First-principles data

RhFeO3 (space group Pna21, No. 33) by r2SCAN+U -> G 92 GPa, Young's modulus E 245 GPa
(21-31)-oriented rhombohedral boron carbide surface by r2SCAN -> surface energy γ 3.1 J/m^2
Ag3Ge2 (space group P-6m2, No. 187) by r2SCAN -> E_f 0.2 eV atom⁻¹
Fe3CoO6 (space group R3, No. 146) by r2SCAN -> compression modulus 216 GPa
ZnRhTa2 (space group P4/nmm, No. 129), spin-paired calculation by r2SCAN -> E_f -0.3 eV atom⁻¹
Ba2CuC2 (space group Immm) by the learned potential PET-MAD, at its own relaxed structure and not DFT's -> equilibrium volume predicted by a machine-learned interatomic potential 31.78 Å³/atom, formation energy ΔEf with structures relaxed and evaluated by a machine-learned interatomic potential -0.046 eV atom⁻¹, ΔE_MLIP vs. competing phases (all phases MLIP-relaxed) 85 meV/atom
La2NbAg (space group P2/c) by r2SCAN -> theoretical density 6.98 g cm⁻³, E_hull (compound itself excluded from the hull) 80 meV/atom, cohesive energy 4.35 eV atom⁻¹, Fermi-level density of states 1.00 per eV per atom
RuSi3 (space group P-1, No. 2) by r2SCAN -> E_f -0.3 eV atom⁻¹
Co4Fe3 (space group C2/m, No. 12), double counting: fixed, kelvin: 600 by r2SCAN+DMFT at 600 K with a fixed double counting -> percentage of magnetic-ion-derived states at the poorer edge of the DMFT gap Eg, reported as 0 if Eg is zero or set by a wide band 0.00 %
FeMgGe (space group Pnnm, No. 58) by r2SCAN -> theoretical density 5.19 g cm⁻³, cohesive energy 3.38 eV atom⁻¹, Fermi-level density of states 0.417 per eV per atom
(101)-oriented AgNi2Y6 surface (space group Immm, No. 71), spin-paired calculation by r2SCAN -> surface energy γ 1.1 J/m^2
Mn11Nb2Hf5Sc (space group Pm, No. 6) by r2SCAN -> compression modulus 93 GPa